{"formula": "(001)-oriented CsAlSe2 surface", "sg": "C2/c, #15", "case": "22.2-Å-thick slab", "xc": "DFT-PBEsol", "surface energy σ [J m-2]": 0.47}
{"formula": "Sr4RhPt", "sg": "C2/c", "case": "(001) surface, 5.6 Å film", "xc": "WC", "remark": "doubtful: it includes the strain energy of another functional's geometry", "surface energy σ [J m-2]": 0.59}
{"formula": "RbMgCrF6", "sg": "P312", "case": "(11-20) surface, 7.8 Å film", "xc": "PBEsol+U", "remark": "doubtful: it includes the strain energy of another functional's geometry", "surface energy σ [J m-2]": 0.78}
{"formula": "(11-20)-oriented BaLaAl2Ge2 surface", "sg": "P-3m1, #164", "case": "8.6-Å-thick slab", "xc": "MS-PBEl", "remark": "doubtful: it includes the strain energy of another functional's geometry", "surface energy σ [J m-2]": 0.78}